Simulation summary

| Crystal | Symmetry | Case | Functional | Result |
|---|---|---|---|---|
| hexagonal ordered AlSe0.5S0.5 | #187 | - | SevenNet-0+D3(BJ) (machine-learned potential) | lowest optical phonon at the zone centre (negative if imaginary) 19.80 cm⁻¹ |
| rock salt PbTe | #225 | -1.2% strain applied along the [001] axis | GGA-PBEsol | lowest optical phonon at the zone centre (negative if imaginary) 43.26 cm⁻¹ |
| rhombohedral MgAl2ZrO6 | #155 | - | MACE-MPA-0 (machine-learned potential) | lowest optical phonon at the zone centre (negative if imaginary) -203.5 cm⁻¹ |
| cubic V6PtSi | #200 | ε_biax = -2.25% in the (001) plane | PET-OMat-S (machine-learned potential) | lowest optical phonon at the zone centre (negative if imaginary) 129.6 cm⁻¹ |
| monoclinic Sc3InAlN5 | #8 | - | GGA-PBEsol | lowest optical phonon at the zone centre (negative if imaginary) 134.6 cm⁻¹; mean electronic relative permittivity 9.086; long-wavelength refractive index (mean over directions) 3.014 |
| trigonal Ta2N | #164 | - | DFT-LDA | lowest optical phonon at the zone centre (negative if imaginary) 107.6 cm⁻¹ |
| tetragonal TiMoN2 | #123 | - | PET-OMat-S (machine-learned potential) | lowest optical phonon at the zone centre (negative if imaginary) -284.3 cm⁻¹ |
| InGaPSb | Pmm2 | +1.6% biaxial strain in the (010) plane, other dimensions held | PET-MAD-S 1.6 (machine-learned potential) | lowest optical phonon at the zone centre (negative if imaginary) 66.86 cm⁻¹ |